r2SCAN+U shifted to the HSE06 gap run on Sr₂V₃O₉ (space group Cc) finished: RI at 589 nm (9° from the c axis) = 2.06, b-axis refractive index at 589 nm = 2.07, n (λ = 589 nm, E nearly ⊥ bc) = 2.10